Within r2SCAN+rVV10, the band of the rock of CH3 bonded to Si (mixed with the antisymmetric Si-C stretch of CH3 bonded to Si; the 2nd highest in wavenumber of 3 such; 2 modes per cell) at the reacting site after the step SiMe3* → SiMe2* + Me* (earlier: SiMe3(NMe2) dissociates at its bond to NMe2) on bare Ir(111) (1.0 nm² cell) (remark: such values missed their lab check in r2SCAN+rVV10; the product may have lower forms) is found to have a mean harmonic wavenumber weighted by IR intensity of 738 cm⁻¹ and a harmonic frequency with H replaced by D of 609 cm⁻¹. Within RPBE at r2SCAN's lattice, the S_C–Mg_Si pair in 4H-silicon carbide (space group P6_3mc, No. 186) (4H polytype, charge 0, C3v symmetry, local vibrational mode: the 2nd highest of 3, mostly of atoms other than the defect's Mg, 2-fold degenerate, in a phonon gap) (remark: its lab check passed, but had no case like this) is found to have a wave number within the harmonic approximation of 710 cm⁻¹. The band of the Si-O stretch of O bonded to Hf and Si (mixed with the Hf-O stretch of O bonded to Hf and Si; one mode per cell) at the reacting site before the step Hf-O-H* + GaMe3 → Hf-O-GaMe2* + CH4 (earlier: HfCl4 binds at O-H and loses Cl as HCl, then H2O replaces the grafted group's Cl with OH, releasing HCl (three times)) on (101) surface of α-cristobalite SiO2 with 4.9 Q³ silanols/nm² (supercell cross-section 1.6 nm²) was studied in DFT (PBEsol) (remark: such values missed their lab check in r2SCAN+rVV10), where its wave number (harmonic) equals 1036 cm⁻¹. Within HSE06 at r2SCAN's lattice, the In_Ga–B_Ga pair in wurtzite gallium nitride (charge 0, C1 symmetry, local vibrational mode: the 2nd highest of 7 found about its light atoms) (remark: the defect has a further local mode, which wasn't calculated; may lie within the host's longitudinal optical band) is found to have a wave number within the harmonic approximation of 776 cm⁻¹.